Formula  Space group  Functional  Remark  E_form [eV per atom]
AgBrILi  R3m  MACE-MPA-0 (machine-learned potential)  -  -0.92
C5HfSi5Sn  P3m1  rSCAN  doubtful: it includes the strain energy of another functional's geometry  0.10